Simulation summary

Calculations on HfCu2Rb2S4 in C222 (+3% uniaxial strain along [001]) with AM05 yield a lowest zone-centre optic mode frequency (negative when imaginary) of 48.62 cm-1.
With GGA-PBEsol, we obtain for La3Rh2In3 in P-62m a lowest zone-centre optic mode frequency (negative when imaginary) of 60.92 cm-1.
With PET-OMat-S (machine-learned potential), we obtain for ordered In0.25Al0.75As0.25Sb0.75 in R3m a lowest zone-centre optic mode frequency (negative when imaginary) of 50.25 cm-1.
With SevenNet-l3i5 (machine-learned potential), we obtain for Ba2AuO4 in I4/mmm a lowest zone-centre optic mode frequency (negative when imaginary) of 71.75 cm-1.